DFT results

With MS2, we obtain for neutral V<sub>Sc</sub> (next to 2 C and 4 N) in Sc<sub>5</sub>CN<sub>4</sub> (#87) (30-atom supercell, elemental reference states) (remark: doubtful: it includes the strain energy of another functional's geometry) a defect formation enthalpy ΔH<sub>f</sub> of 8.82 eV.

With DFT (r2SCAN), we obtain for neutral V<sub>Hf</sub> in CaHfO<sub>3</sub> (#74) (30-atom simulation cell) a M<sub>tot</sub> per cell of 4.001 μB and a largest atomic spin magnetic moment of 0.526 μB.

Calculations on MgHf<sub>2</sub>C (#160) with hybrid DFT (HSE06) (remark: doubtful: it includes the strain energy of another functional's geometry) yield a formation energy from the elements of -0.53 eV atom⁻¹.

Calculations on the (010) face of GaAl<sub>2</sub>Sb<sub>3</sub> (#9) (19.5 Å thick) with r2SCAN+D4 yield a computed direct band gap of 1.103 eV.

With DFT (PBEsol), we obtain for Li<sub>V</sub> (12-fold site) in V<sub>5</sub>Se<sub>4</sub> (#87) (1/15 substitution) an a-axis lattice constant of 9.157 Å, a cell parameter along the c axis of 3.294 Å, an average of the 12 shortest interatomic distances from the doping site of 2.668 Å and a volumetric strain based on volume per atom of 0.094 %.

With DFT (PBEsol), we obtain for neutral Pt<sub>S</sub> in La<sub>6</sub>PtSe<sub>3</sub>S<sub>2</sub> (#2) (36-atom supercell, elemental reference states) a defect formation enthalpy ΔH<sub>f</sub> of 2.81 eV.

Calculations on the (100) face of In<sub>4</sub>PAs<sub>3</sub> (#31) (6.4 Å thick) with hybrid DFT (HSE06) yield an ionization potential of 5.37 eV.

With OFR2, we obtain for Co5Al6 (Immm) a mean density of states in a window of roughly ±0.4 eV centred on E<sub>F</sub> of 0.435 states/eV per atom.